{"compound": "orthorhombic W3MoGeSi7", "space_group": "Amm2, no. 38", "system": "-3% biaxial strain in the (010) plane", "method": "PBE", "computed Eg [eV]": 0.00}
{"compound": "trigonal InScO3", "space_group": "P3m1, no. 156", "method": "r2SCAN", "electron band mass [mₑ]": 0.37}